{"compound": "HfCl4 adsorbed on fluorinated monoclinic ZrO2(001), with 7.5 bridging F per nm²", "system": "coverage 0.93 per nm², intact", "method": "RPBE-D3//r²SCAN+rVV10", "remark": "not checked against measurements", "adsorption energy (negative if bound) [eV]": -1.60}
{"compound": "N adatom on clean α-Al2O3(0001)", "system": "θ = 0.73 nm⁻²", "method": "rev-vdW-DF2//r²SCAN+rVV10", "remark": "not checked against measurements", "adsorption energy (negative if bound) [eV]": -1.30, "adsorption energy (against half a free N2 molecule) [eV]": 3.86}
{"compound": "BiCl3 adsorbed on α-cristobalite SiO2(101) with 4.9 single silanols per nm²", "system": "coverage 0.61 per nm², intact", "method": "HSE06-D3//r²SCAN+rVV10", "remark": "the same calculation in r2SCAN+rVV10 missed its lab check", "adsorption energy (negative if bound) [eV]": -1.13}
{"compound": "HfCp(NMe2)3 adsorbed on bare α-MoO3(010)", "system": "undissociated, 0.77 molecules/nm²", "method": "r²SCAN+rVV10", "remark": "not checked against measurements; the gap nearly closes, so it's sensitive to the cell and method", "adsorption energy (negative if bound) [eV]": -1.43}
{"compound": "CH3CH2CH3/t-MoSi2(112) (Si-terminated)", "method": "r²SCAN+rVV10//rev-vdW-DF2", "remark": "the same calculation in rev-vdW-DF2 missed its lab check", "adsorption energy (negative if bound) [eV]": -0.32, "formation energy (against CH4(g) and H2(g)) [eV]": 1.19}
{"compound": "CH3CHCH2 adsorbed on Mo/N-terminated β-Mo2N(001)", "method": "rev-vdW-DF2", "remark": "this method missed its lab check", "adsorption energy (negative if bound) [eV]": -1.52, "formation energy (against CH4(g) and H2(g)) [eV]": 1.31}
{"compound": "atomic H adsorbed on hydroxylated monoclinic HfO2(-111), with 2.3 terminal OH and 2.3 bridging OH per nm²", "system": "θ = 0.76 nm⁻²", "method": "HSE06-D3//r²SCAN+rVV10", "remark": "not checked against measurements; a bond of the surface opens", "adsorption energy (negative if bound) [eV]": -0.73, "adsorption energy (against half a free H2 molecule) [eV]": 1.54}
{"compound": "surface-bound SiHF3 on silicon-terminated Mo5Si3(110)", "method": "r²SCAN+rVV10//rev-vdW-DF2", "remark": "the same calculation in rev-vdW-DF2 missed its lab check; some starts fell apart, so it may be short-lived", "adsorption energy (negative if bound) [eV]": -0.27, "formation energy (against HF(g), SiH4(g) and H2(g)) [eV]": -4.43}
{"compound": "CF3COOH adsorbed on bare monoclinic WO3(001)", "system": "coverage 0.92 per nm², intact", "method": "ωB97M-V//r²SCAN+rVV10", "remark": "not checked against measurements", "adsorption energy (negative if bound) [eV]": -1.21}
{"compound": "F adatom on Ru(0001) already carrying 9.8 NH species/nm²", "system": "in-plane cell area 1.02 nm²", "method": "RPBE//rev-vdW-DF2", "remark": "the same calculation in rev-vdW-DF2 missed its lab check on clean surfaces; the layer rearranges into a higher form than its reference, and a lower one may exist", "adsorption energy (negative if bound) [eV]": -3.64, "change in adsorption energy from the clean surface (positive if weaker) [eV]": 0.09}
{"compound": "HF/a-Ta2O5 with 4.7 surface OH groups per nm²", "system": "undissociated, 0.79 molecules/nm²", "method": "HSE06-D3//r²SCAN+rVV10", "remark": "not checked against measurements; one small patch, and a learned potential made the glass; the surface is metastable, as it has a lower form", "adsorption energy (negative if bound) [eV]": -0.88}
{"compound": "CH3CH2CH2CH3 adsorbed on the N/Ti termination of TiN(100)", "method": "r²SCAN+rVV10//rev-vdW-DF2", "remark": "the same calculation in rev-vdW-DF2 missed its lab check", "adsorption energy (negative if bound) [eV]": -0.53, "formation energy (against CH4(g) and H2(g)) [eV]": 1.68}
{"compound": "ring fragment cyclo[CH(SiI3)CHCHCHCH] bound to the Si-terminated (111) surface of C54-type TiSi2", "method": "rev-vdW-DF2", "remark": "this method missed its lab check", "adsorption energy (negative if bound) [eV]": -0.98, "formation energy (against HI(g), SiH4(g), CH4(g) and H2(g)) [eV]": 2.83}
{"compound": "SiH4 adsorbed on F-precovered Ir(111) with 7.8 F atoms per nm²", "system": "in-plane cell area 1.03 nm²", "method": "RPBE//rev-vdW-DF2", "remark": "the same calculation in rev-vdW-DF2 missed its lab check on clean surfaces; an adsorbed state may be short-lived; only a state on top of the layer, and a chemisorbed one may have been missed; it may split as it lands", "adsorption energy (negative if bound) [eV]": 0.05}
{"compound": "BuSH adsorbed on diamond(100)-(2×1), with one H on each dimer atom", "system": "undissociated, 0.99 molecules/nm²", "method": "HSE06-D3//r²SCAN+rVV10", "remark": "not checked against measurements", "adsorption energy (negative if bound) [eV]": -0.49}
{"compound": "NH2 on a Si(100)-(2×1) slab whose dimer atoms each carry one F", "system": "undissociated, 0.85 molecules/nm²", "method": "ωB97M-V//r²SCAN+rVV10", "remark": "not checked against measurements; at best metastable, as a reacted form is lower in r2SCAN+rVV10; a bond of the surface opens", "adsorption energy (negative if bound) [eV]": -2.51}
{"compound": "CH3CHNCH3/Cu(111) adsorption system", "method": "r²SCAN+rVV10//rev-vdW-DF2", "remark": "the same calculation in rev-vdW-DF2 missed its lab check", "adsorption energy (negative if bound) [eV]": -0.95, "formation energy (against CH4(g), NH3(g) and H2(g)) [eV]": 2.95}
{"compound": "Al(Me-amd)(CH3)2 adsorbed on Al/Rh-terminated RhAl(110)", "system": "Me-amd: N,N'-dimethylacetamidinate", "method": "r²SCAN+rVV10//rev-vdW-DF2", "remark": "the same calculation in rev-vdW-DF2 missed its lab check", "adsorption energy (negative if bound) [eV]": -1.89, "formation energy (against Al(s), CH4(g), NH3(g) and H2(g)) [eV]": 3.36}
{"compound": "Hf(OEt)4 adsorbed on amorphous Si3N4 with 4.3 NH2 and 4.3 NH per nm²", "system": "coverage 0.43 per nm², intact", "method": "ωB97M-V//r²SCAN+rVV10", "remark": "not checked against measurements; one small patch, and a learned potential made the glass; counts from the monomer, though the vapour can be largely dimers; the surface is metastable, as it has a lower form", "adsorption energy (negative if bound) [eV]": -2.36}
{"compound": "PH3 adsorbed on clean cubic TaN(100) (distorted)", "system": "undissociated, 0.65 molecules/nm²", "method": "vdW-DF2", "remark": "the same calculation in r2SCAN+rVV10 missed its lab check; the thin slab distorts; the surface is metastable, as it has a lower form", "adsorption energy (negative if bound) [eV]": -0.71}
{"compound": "adsorbed HCOOH on an isolated S-deficient MoS2 monolayer, one out of every 16 upper-face S atoms being absent", "system": "undissociated, 0.72 molecules/nm²", "method": "ωB97M-V//r²SCAN+rVV10", "remark": "not checked against measurements", "adsorption energy (negative if bound) [eV]": -0.34}
{"compound": "C6H5NH2 adsorbed on bare Co(0001)", "system": "undissociated, 1.19 molecules/nm²", "method": "r²SCAN+rVV10", "remark": "this method missed its lab check", "adsorption energy (negative if bound) [eV]": -2.08}
{"compound": "adsorbed C2H4 on bare Ta(110)", "system": "undissociated, 0.81 molecules/nm²", "method": "rev-vdW-DF2", "remark": "the same calculation in r2SCAN+rVV10 missed its lab check; at best metastable, as a reacted form is lower in r2SCAN+rVV10", "adsorption energy (negative if bound) [eV]": -2.06}
{"compound": "N2H4 adsorbed on bare Ge(100), with buckled dimers (p(2×2))", "system": "coverage 0.78 per nm², intact", "method": "RPBE-D3//r²SCAN+rVV10", "remark": "the same calculation in r2SCAN+rVV10 missed its lab check", "adsorption energy (negative if bound) [eV]": -1.07}
{"compound": "H2O adsorbed on GaN(0001), with three F for every four top Ga atoms", "system": "coverage 0.95 per nm², intact", "method": "ωB97M-V//r²SCAN+rVV10", "remark": "not checked against measurements; the slab has an unscreened polarization field; a bond of the surface opens", "adsorption energy (negative if bound) [eV]": -1.85}
{"compound": "SiH2 adsorbate on a clean TiO2(101) substrate (anatase phase)", "system": "undissociated, 0.86 molecules/nm²", "method": "rev-vdW-DF2//r²SCAN+rVV10", "remark": "not checked against measurements; the gap nearly closes, so it's sensitive to the cell and method", "adsorption energy (negative if bound) [eV]": -3.78}
{"compound": "C2H4 on Al-terminated γ-TiAl(110)", "method": "r²SCAN+rVV10//rev-vdW-DF2", "remark": "the same calculation in rev-vdW-DF2 missed its lab check; the slab's lower magnetic state isn't used", "adsorption energy (negative if bound) [eV]": -0.42, "formation energy (against CH4(g) and H2(g)) [eV]": 2.20}
{"compound": "Cl(ads) on bare Al(111), atomic adsorption", "system": "θ = 0.91 nm⁻²", "method": "r²SCAN+rVV10", "remark": "this method missed its lab check", "adsorption energy (negative if bound) [eV]": -3.62, "adsorption energy (against half a free Cl2 molecule) [eV]": -2.31}
{"compound": "SiFI3 adsorbed on Co/Si-terminated CoSi(100)", "method": "optB88-vdW//rev-vdW-DF2", "remark": "the same calculation in rev-vdW-DF2 missed its lab check", "adsorption energy (negative if bound) [eV]": -2.85, "formation energy (against HF(g), SiH4(g), HI(g) and H2(g)) [eV]": -6.12}
{"compound": "H2S adsorbed on GaAs(110) with one OH on each top Ga and one H on each top As", "system": "undissociated, 0.74 molecules/nm²", "method": "r²SCAN+rVV10", "remark": "not checked against measurements; the surface is metastable, as it has a lower form; at best metastable, as a reacted form is lower in r2SCAN+rVV10", "adsorption energy (negative if bound) [eV]": -0.43}
{"compound": "HMe-amd adsorbed on Al-terminated θ-CuAl2(001)", "system": "HMe-amd: N,N'-dimethylacetamidine", "method": "rev-vdW-DF2", "remark": "this method missed its lab check", "adsorption energy (negative if bound) [eV]": -2.12, "formation energy (against CH4(g), NH3(g) and H2(g)) [eV]": 2.43}
{"compound": "adsorbed H2O on bare Ag(111)", "system": "undissociated, 0.87 molecules/nm²", "method": "vdW-DF2", "remark": "the same calculation in r2SCAN+rVV10 missed its lab check", "adsorption energy (negative if bound) [eV]": -0.21}